With v2-sregTM, we obtain for the (010) surface plane of niobium titanium carbide NbTi5C6 in C2/m (9.2 Å thin film) a density of states within about 0.2 eV of the Fermi energy of 0.398 states/eV per atom. Calculations on the (100) surface plane of barium silver antimonide BaAg4Sb2 in P4_2/mnm (12.7 Å thin film) with r2SCAN+SOC yield a density of states within about 0.2 eV of the Fermi energy of 0.271 states/eV per atom. Calculations on the (111) surface of Sc2Ni6B in Fm-3m (17.3 Å film) with DFT (PBEsol) yield a density of states within about 0.2 eV of the Fermi energy of 0.486 states/eV per atom. Calculations on intermetallic MgLa2Al in Fm-3m with DFT (PBEsol) yield a density of states within about 0.2 eV of the Fermi energy of 0.820 states/eV per atom and a Fermi velocity averaged over the Fermi surface of 2.918 10⁵ m/s.